{"formula": "Pt5Rh5Mo2", "sg": "#12", "xc": "r2SCAN", "interband ε2 at 0.5 eV": 172, "interband ε2 at 0.75 eV": 111, "interband ε2 at 1 eV": 91, "interband ε2 at 1.25 eV": 81, "interband ε2 at 1.5 eV": 71, "interband ε2 at 2 eV": 49}